Task: estimate the LAK with a full core hole on r2SCAN geometries result for an O atom (neighbours Zn at 1.93 Å (which has 5 O), Zn at 1.99 Å (4 O), In at 2.09 Å (6 O), Zn at 2.33 Å (5 O)) in InGaZnO$_4$ with an amorphous structure (defect-free, quenched sample 5, 1 eV broadening, energy scale calibrated to ZnO's measured peak) (remark: not checked against measurements; a learned potential made the glass).
Answer: σ$_{peak}$ (O K-edge absorption, 1st of 3 peaks) 1.02 Mb, σ$_{abs}$ at O K-edge peak 2 of 3 0.73 Mb and O K-edge XAS peak height (absolute cross section, 3rd of 3 peaks) 0.45 Mb